DFT results

1. diamond cubic silicon, substitutional indium dopant (In_Si), charge 0, spin 1/2, about Cs symmetry, nucleus: Si with 3 Si at 2.33 Å and 1 In at 2.60 Å, with the most spin: r2SCAN on HSE06 geometries (remark: the cell is far too small for this state; the isotropic part lacks core polarization) ²⁹Si isotropic hyperfine coupling constant -26.1 MHz, A_dip(²⁹Si) (A∥ = A_iso + 2A_dip) -15.5 MHz